Simulation summary

crystal & symmetry & case & functional & remark & result \\
\hline
B2 TiOs & Pm$\bar{3}$m & platinum substituting for osmium, sublattice concentration 1/16 & DFT (PBE) & - & density of states within about 0.4 eV of the Fermi level 0.314 states/eV per atom \\
Fe$_{2}$Ni & P$\bar{3}$m1 & - & DFT-LDA & - & density of states within about 0.4 eV of the Fermi level 1.282 states/eV per atom; spin polarisation near the Fermi level -53.72 %; largest spin moment on one atom 2.542 μB \\
Hf$_{3}$TiN$_{4}$ & Pm$\bar{3}$m & neutral vacancy on the hafnium sublattice, 32-atom host supercell & DFT (PBEsol) & - & density of states within about 0.4 eV of the Fermi level 0.349 states/eV per atom \\
NbSSe & P$\bar{6}$m2 & - & PBE+D3(BJ) & doubtful & density of states within about 0.4 eV of the Fermi level 0.695 states/eV per atom \\